compound  space group  case  functional  remark  result  experimental value
gas-phase DEA reaction NiH$_{2}$ + e⁻ → NiH⁻ + H  -  -  PBE0-D3(BJ)//ωB97X-D3(BJ)  not checked against measurements; a ground state's spin is unsure  thermochemical threshold energy at 0 K 1.49 eV  -
reaction cyclo[CH2CH2CH2CHCH]* → cyclo[CH2CH2CHCHCH]* + H* on Si-terminated TiSi(210) (axes b < c < a)  -  -  optB88-vdW//rev-vdW-DF2  the same calculation in rev-vdW-DF2 missed its lab check  activation barrier from the adsorbed reactant 0.84 eV; energy of the transition state relative to the gas-phase reactant -0.06 eV  -
amorphous In-Ga-Zn-O (In:Ga:Zn = 1:1:4)  -  O atom (of a hydroxyl; neighbours Ga at 1.88 Å (which has 4 O), Zn at 2.05 Å (5 O), Zn at 2.24 Å (5 O); H at 1.010 Å; 1.01 Å from the defect) at interstitial H (charge +1; as a hydroxyl; nearest metals Zn at 2.3 Å, Ga at 2.4 Å, Ga at 2.7 Å, Zn at 2.8 Å and Zn at 3.2 Å), 1 eV smearing, energy calibration from the experimental ZnO peak position  LAK with a full core hole on r²SCAN geometries  such values missed their lab check; a learned potential made the glass; includes a lasting rearrangement of the glass  onset of the O K-edge absorption (where the cross-section reaches 0.25 Mb) 534.04 eV; centroid of the O K-edge absorption (over 528 to 548 eV) 539.72 eV; peak energy of the O K-edge absorption (1st of 2 peaks) 538.0 eV; peak energy of the O K-edge absorption (2nd of 2 peaks) 540.3 eV  -
alpha-BeO  -  Si on the Be site, neutral defects at 1e20 cm⁻³  PBEsol (partly with r²SCAN force constants) + T-matrix and Boltzmann transport  the same calculation in r2SCAN missed its lab check; rough, as a distortion around the defect is nearly unstable  lattice thermal conductivity at 300 K (perpendicular to c) 118 W/(m K); lattice thermal conductivity at 300 K (along c) 133 W/(m K)  -
Si(100)-(2×1), with one Cl on each dimer atom  -  etch step Cl(g) → Cl (on the site's own Si), with the surface's Ge-Si (the named bond) parted (the first reaction of Cl• near the Si-Ge back bond of (*Ge)(*Si)SiCl2; once the site has reacted with 1 Cl2; Ge in place of one of the site's Si neighbours), 1.18 nm² cell  RPBE//r²SCAN+rVV10  not checked against measurements; includes the strain of a crowded layer; the path was followed in a higher electronic state; without the halogen atom's spin-orbit coupling  reaction energy (from the separated reactants to the product) -1.88 eV  -
a shorted capacitor of tetragonal (P4mm) BaTiO3 (001) between Ir-ended IrAl(001) electrodes  -  17 cation planes thick, ending in TiO2, CsCl-type IrAl strained to fit the film, abrupt single-domain model, at the interface that the polarization points away from  r²SCAN+rVV10  not checked against measurements; the electrode is strained by up to 6.2%  areal density of contacts from the film's O to the electrode's Ir 12.7 per nm²; shortest length of contacts from the film's O to the electrode's Ir 2.08 Å; mean length of contacts from the film's O to the electrode's Ir 2.08 Å; areal density of contacts from the film's Ti to the electrode's Ir 25.4 per nm²; shortest length of contacts from the film's Ti to the electrode's Ir 2.90 Å; mean length of contacts from the film's Ti to the electrode's Ir 2.90 Å  -
gaseous InH2I  -  name: dihydridoiodoindium  ωB97M-V//ωB97X-D3(BJ)  -  In 5p share of the extra electron's orbital in the relaxed anion 54 %; In 5s share of the extra electron's orbital in the relaxed anion 19 %; H 1s share of the extra electron's orbital in the relaxed anion 12 %; I 5p share of the extra electron's orbital in the relaxed anion 9 %; share of the extra electron's orbital in the relaxed anion that lies outside the free atoms' occupied shells 6 %; root-mean-square radius of the extra electron's orbital in the relaxed anion 2.2 Å  -
4-layer stack of InSe in AbbA BccB CaaC AbbA stacking  -  stacking listed bottom to top, anions in uppercase, symmetric dual-gate doping, electronic temperature 300 K, fixed atomic positions  rev-vdW-DF2  not checked against measurements  share of the carriers on layer 1 from the bottom with 0.3×10¹³ electrons per cm² 0.21; share of the carriers on layer 2 from the bottom with 0.3×10¹³ electrons per cm² 0.26; share of the carriers on layer 3 from the bottom with 0.3×10¹³ electrons per cm² 0.28; share of the carriers on layer 4 from the bottom with 0.3×10¹³ electrons per cm² 0.25; share of the carriers on layer 1 from the bottom with 1×10¹³ electrons per cm² 0.22; share of the carriers on layer 2 from the bottom with 1×10¹³ electrons per cm² 0.27  -
Sc-substituted wurtzite AlN (33.3% cation-site substitution)  -  (0001)-oriented film at 0% biaxial strain, single Al$_{32}$Sc$_{16}$N$_{48}$ special quasirandom structure  r²SCAN+rVV10  not checked against measurements  longitudinal sound speed along c at open circuit 8.83 km/s  -
N occupying an interstitial site at the coincidence boundary between Al$_{3}$Sc(111) and Ti-terminated TiN(111)  -  solute coverage 1 atom per 0.87 nm², 1:4 coincidence cell, 0° rotation, TiN strained -3.4% and -3.4%  DFT-r2SCAN  not checked against measurements; an idealized interface, with no sites tried inside the TiN; the conductor would break within itself first  free-surface segregation energy from an interstitial site in bulk Al3Sc (negative if bound) (solute on the Al3Sc fracture surface) -0.71 eV  -
amorphous InGaZnO4 of low density (4.75 g/cm³)  -  O atom (neighbours Zn at 1.97 Å (which has 3 O), Zn at 2.06 Å (4 O), In at 2.13 Å (5 O), In at 2.28 Å (5 O); 5.88 Å from the defect) at an O vacancy (charge +1; the missing O was bonded to 2 In, 1 Ga and 1 Zn; nearest metals Ga at 1.9 Å, Zn at 2.4 Å, In at 2.7 Å, In at 2.8 Å and Zn at 3.4 Å)  HSE06 on r²SCAN geometries  a learned potential made the glass; this form is never the stable one in HSE06  net s spin on the atom (in its PAW sphere) 0.006 electrons; net p spin on the atom (in its PAW sphere) 0.071 electrons  -
clean monoclinic ZrO$_{2}$($\bar{1}$11) slab  -  surface Zr atom (bonded to 6 O, and to N of the adsorbate; 0.9 Å below the adsorbate-free surface's top heavy atom; one of 3 alike) beside the adsorbed product of the step Hf(NMe2)4 → Hf(NMe2)3* + NMe2*, θ = 0.75 nm⁻²  r²SCAN+rVV10  the product may have lower forms  shortest bond length Zr-O 2.03 Å; longest bond length Zr-O 2.39 Å; bond length Zr-N (to the adsorbate) 2.34 Å  -
antipolar Pbca-Hf$_{0.5}$Zr$_{0.5}$O$_{2}$ with 6.25% of the host cations replaced by silicon  -  in-plane cell vectors of the polar phase's (001) plane scaled by 0% biaxial strain, own orientation of lowest energy, one special quasi-random Hf$_{15}$Zr$_{15}$Si$_{2}$O$_{64}$ cell  HSE06 on r²SCAN+rVV10 geometries  not checked against measurements; the monoclinic phase is strongly distorted  energy relative to the monoclinic film 78.5 meV per formula unit  -
ZnO  P63mc  Al on Zn's site at the prismatic stacking fault on (11-20), with a shift of 1/2[1-101], charge +1  HSE06 on r²SCAN geometries  not checked against measurements  segregation energy (on the site nearest the fault plane, negative if bound) 0.068 eV; segregation energy (on the lowest site near the fault, negative if bound) -0.113 eV  -
Ni$_{2}$SnZr$_{2}$  P4$_{2}$/mnm, No. 136  geometry optimized at the r²SCAN level  r²SCAN + Boltzmann transport with a constant mean free path  this method missed its lab check; the mean Hall coefficient's sign depends on the scattering that is assumed; the bands' parts of the mean Hall coefficient nearly cancel, so unequal scattering could change even its sign  ordinary weak-field Hall coefficient at 295 K (negative if electron-like) (field along a) -4.50 ×10⁻¹⁰ m³/C; ordinary weak-field Hall coefficient at 295 K (negative if electron-like) (field along c) 9.48 ×10⁻¹⁰ m³/C; ordinary weak-field Hall coefficient at 295 K (negative if electron-like) (averaged over directions) 0.162 ×10⁻¹⁰ m³/C  -
aqueous reaction with reactants CH$_{3}$C(O)OOH and Ge(OH)(GeH$_{3}$)$_{2}$(SiH$_{3}$) and products CH$_{3}$COOH and Ge(OH)(GeH$_{3}$)$_{2}$(OSiH$_{3}$)  -  undissociated solutes at 1 mol L⁻¹ in pure water, no explicit solvent molecules  ωB97M-V/C-PCM//B3LYP-D4  checked against only a few measurements  Gibbs energy of reaction at 25 °C -443.4 kJ/mol  -
SiCl$_{2}$CH$_{2}$CHCH$_{2}$* → CH$_{2}$CHCH$_{2}$* + SiCl$_{2}$* on Co/Si-terminated CoSi(100)  -  -  harmonic transition-state theory on r²SCAN+rVV10//rev-vdW-DF2  the same calculation in rev-vdW-DF2 missed its lab check on barriers; the slab's lower magnetic state isn't used  log10 of the forward rate constant in s⁻¹ (200 °C) 4.2; log10 of the forward rate constant in s⁻¹ (300 °C) 5.7; log10 of the forward rate constant in s⁻¹ (400 °C) 6.7; log10 of the backward rate constant in s⁻¹ (300 °C, per site at unit coverages) 7.5  -
methylated amorphous SiO$_{2}$ with 2.8 × 10¹⁴ Si-CH$_{3}$/cm² and 1.4 × 10¹⁴ OH/cm² (SiOCH model)  -  reaction O-H* + Ru(tmm)(CO)3 → O-Ru(CO)3(tmm·H)* (Ru(tmm)(CO)3 = tricarbonyl(trimethylenemethane)ruthenium) at a full inhibitor layer of butyl(dimethylamino)dimethylsilane (bound by SiMe2(nBu)(NMe2) + H* → SiC6H15* + C2H7N; 0.7 per nm²), lateral cell area 1.45 nm², under 10 Pa of gas  transition-state theory on optB88-vdW//r²SCAN+rVV10  not checked against measurements; a higher saddle may lie on the way; an unconfirmed saddle; one patch of a glass that a learned potential made; the slab may have a lower form; with estimated vibrations  Arrhenius activation energy of the reaction from the adsorbed state (250 °C) 1.51 eV; log10 of the rate constant of the reaction from the adsorbed state in s⁻¹ (250 °C) -1.4; log10 of the reverse rate constant in s⁻¹ (250 °C) 5.5; log10 of the forward rate per site in s⁻¹, ignoring the reverse reaction (250 °C) -7.9  -
reaction Ru(CH2CHCH2)2(cod)* + O* → Ru(CH2CHCH2)2* + cyclo[CH(O)CH2CH2CHCHCH2CH2CH]* on Ru(0001)  -  cod: 1,5-cyclooctadiene  harmonic transition-state theory on optB88-vdW//rev-vdW-DF2  the same calculation in rev-vdW-DF2 missed its lab check on barriers; only an estimate, as no saddle converged  log10 of the forward rate constant in s⁻¹ (200 °C, per site at unit coverages) -4.2; log10 of the forward rate constant in s⁻¹ (300 °C, per site at unit coverages) -0.7; log10 of the forward rate constant in s⁻¹ (400 °C, per site at unit coverages) 1.7; log10 of the backward rate constant in s⁻¹ (300 °C, per site at unit coverages) -12.2  -
dissociation of adsorbed BCl$_{3}$ into adsorbed BCl$_{2}$ and Cl on W(110)  -  -  optB88-vdW//rev-vdW-DF2  not checked against measurements  reaction energy (each species adsorbed separately) -0.86 eV  -
the aqueous cleavage of the Si-O bond of Si(OSiH3)(OH)2-OSiH3 (a cluster model of SiO2) by F⁻  -  3 further explicit waters, etchant at 1 mol/L, associative path  B3LYP-D4/C-PCM  this method missed its lab check  Gibbs energy rise at 25 °C (between the two points that set ωB97M-V's barrier) 75.7 kJ/mol  -
Mg-doped monoclinic Hf$_{0.5}$Zr$_{0.5}$O$_{2}$ (P21/c) with Mg on 6.25% of cation sites and charge-compensating vacancies on 3.12% of O sites  -  in-plane cell vectors of the polar phase's (111) plane scaled by 0% biaxial strain, own orientation of lowest energy, one special quasi-random Hf$_{15}$Zr$_{15}$Mg$_{2}$O$_{62}$ cell  r²SCAN+rVV10  the monoclinic phase is strongly distorted  effective coordination number of O 3.2; mean bond length of O 2.125 Å  -
an isolated pair of neutral S and Rh atoms  -  lowest electronic state found, head-on collision, by centre-of-mass energy  scalar-relativistic ωB97M-V  not checked against measurements  distance of closest approach (at 1 eV) 1.605 Å; distance of closest approach (at 3 eV) 1.545 Å; distance of closest approach (at 10 eV) 1.414 Å; distance of closest approach (at 30 eV) 1.230 Å; distance of closest approach (at 100 eV) 0.999 Å; distance of closest approach (at 300 eV) 0.786 Å  -
AlCl adlayer on the Al/Rh-terminated RhAl(110) surface  -  lateral cell area: 1.01 nm²  r²SCAN+rVV10//rev-vdW-DF2  not checked against measurements  mean adsorption energy per adsorbate (negative if bound) (7.9 per nm²) -3.40 eV; mean adsorption energy per adsorbate (negative if bound) (8.9 per nm²) -3.25 eV  -
InGaZnO$_{4}$ (space group R3m) doped with 1.4×10²¹ cm⁻³ Sn on 11.1% of the In sites  -  layered Ga/Zn ordering, periodically repeated neutral impurities, r2SCAN lattice of the pure host crystal, spin-orbit coupling not included  LAK on r²SCAN geometries  not checked against measurements  Fermi level above the conduction band edge (undoped host with as many electrons in jellium) 1.312 eV  -
gaseous HfClBr3  -  name: tribromochlorohafnium  binary-encounter-Bethe (BEB) theory on Hartree-Fock orbitals with an ωB97M-V threshold  not checked against measurements; Hartree-Fock's electronic state may differ from DFT's  electron-impact ionization rate coefficient (Maxwellian electrons, kT = 2 eV) 3.2e-16 m³/s; electron-impact ionization rate coefficient (Maxwellian electrons, kT = 3 eV) 3.3e-15 m³/s; electron-impact ionization rate coefficient (Maxwellian electrons, kT = 5 eV) 2.4e-14 m³/s; electron-impact ionization rate coefficient (Maxwellian electrons, kT = 10 eV) 1.3e-13 m³/s  -
interstitially incorporated Mo in amorphous Si$_{4}$O$_{5}$N$_{2}$  -  E$_{F}$ = (E$_{VBM}$ + E$_{CBM}$)/2  r²SCAN+rVV10 on r²SCAN geometries  not checked against measurements; a learned potential made the glass; no lower charge was tried  most stable charge state 0.00 e  -
a regular Zn-O bond near the interface of amorphous SiO2 on amorphous InGaZnO4  -  0.6 Å into the amorphous SiO2 from interface 1, total charge 0, reaction: Zn-O + HF → Zn-F + H-O  DFT-r2SCAN  one path at one site in one model; only H's modes are counted, with one too many at the saddle; not checked against measurements  zero-point correction to the forward barrier (with hydrogen) -0.016 eV; zero-point correction to the forward barrier (with deuterium) -0.011 eV; zero-point correction to the reverse barrier (with hydrogen) -0.032 eV; zero-point correction to the reverse barrier (with deuterium) -0.023 eV; zero-point correction to the reaction energy (with hydrogen) 0.017 eV; zero-point correction to the reaction energy (with deuterium) 0.012 eV  -
4H-SiC(0001), otherwise H-terminated  -  reaction SiH3* → SiH3(g) (desorption of a radical) at a surface Si atom, with an H-terminated Si neighbour, 0.98 nm² supercell  rev-vdW-DF2//r²SCAN+rVV10  not checked against measurements  desorption energy 3.11 eV  -
YF$_{3}$ bulk  Pnma  etch reaction YF3(s) + pyridine(g) → YF3(py)(g) (py = pyridine)  ωB97M-V//r²SCAN+rVV10  only r2SCAN+rVV10 has a lab check's verdict  overall reaction energy per atom removed 3.36 eV  -
rock-salt AsSc  -  -  RPBE  -  lattice constant a 5.536 Å  a = 5.487 Å (NaCl type)
an isolated pair of neutral La and Os atoms  -  lowest electronic state found  scalar-relativistic r²SCAN  -  highest occupied orbital energy (1.5 Å apart) -2.85 eV; highest occupied orbital energy (1.6 Å apart) -3.00 eV; highest occupied orbital energy (1.8 Å apart) -3.42 eV; highest occupied orbital energy (2 Å apart) -3.33 eV  -